{"compound": "Ge₃Sb₆SeS₂Te₉", "system": "ultrathin sheet", "method": "HSE06", "remark": "doubtful: it includes the strain energy of another functional's geometry", "mixing enthalpy ΔH_mix with respect to GeSb₂SeTe₃ and GeSb₂STe₃ in the same 2D structure [meV atom⁻¹]": 2.104}